Crystal; Space group; Case; Method; Remark; Result
LaTe3 (lanthanum telluride); #63; r2SCAN structure, axes a < c < b; r²SCAN; without dispersion, so weakly bound layers or chains may lie too far apart; specific Sharvin conductance, (111) plane 0.384 ×10¹⁵ S/m²
B2 PdIn; -; -; r²SCAN + spin-orbit coupling; not checked against measurements; "specific Sharvin conductance, (001) plane 0.832 ×10¹⁵ S/m²; specific Sharvin conductance, (110) plane 0.817 ×10¹⁵ S/m²; specific Sharvin conductance, (111) plane 0.846 ×10¹⁵ S/m²; ballistic conductance per area, mean over all planes 0.828 ×10¹⁵ S/m²"
skutterudite RhP3; -; r2SCAN structure; LAK; its Fermi surface is small, so slight doping could change this greatly; "specific Sharvin conductance, (001) plane 0.0164 ×10¹⁵ S/m²; specific Sharvin conductance, (110) plane 0.0162 ×10¹⁵ S/m²; specific Sharvin conductance, (111) plane 0.0163 ×10¹⁵ S/m²"
delta-Pd2Al3; -; -; r²SCAN; not checked against measurements; "specific Sharvin conductance, (0001) plane 0.433 ×10¹⁵ S/m²; specific Sharvin conductance, (10-10) plane 0.551 ×10¹⁵ S/m²; specific Sharvin conductance, (11-20) plane 0.543 ×10¹⁵ S/m²; specific Sharvin conductance, (10-11) plane 0.522 ×10¹⁵ S/m²; ballistic conductance per area, mean over all planes 0.514 ×10¹⁵ S/m²"